DFT results

Formula	Symmetry	Case	Theory	Result
In4Se3	Pnnm	interstitial H	r2SCAN+rVV10 with HSE06 band edges	(0/+) charge transition level above the VBM 0.59 eV; (0/+) charge transition level below the CBM 0.00 eV
VS2	P6_3mc, hexagonal	-	r2SCAN+rVV10	formation energy relative to the convex hull 13 meV per atom; cohesive energy 4.75 eV atom⁻¹; density 3.62 g/cc